compound; symmetry; functional; largest site-resolved magnetic moment [μB]; magnetisation μ0M [T]; FM stabilisation energy against the most favourable competing order [meV per magnetic atom]
Mo₄SeF₁₆; P-1, #2; r2SCAN+U+rVV10; 1.74; 0.00; -6